DFT results

## WFeSi in F4̄3m
r2SCAN results
calculated least direct gap: 0.95 eV